Calculated properties

When a surface S atom (bonded to 2 H; donating an H bond to S; 1.9 Å above the adsorbate-free surface's top heavy atom) beside reacted HCl (split into Cl (on Zn) and H (on S)) on zinc-blende ZnS(110) surface with one H2S for every top-layer Zn, a third of them dissociated into SH and H (adsorbate coverage of 0.82 per nm²) is calculated with r2SCAN+rVV10 (remark: the surface is metastable, as it has a lower form; other products may be lower), the bond length S-H is 1.35 Å and the hydrogen-bond length from H to its acceptor (donated to S) is 2.64 Å.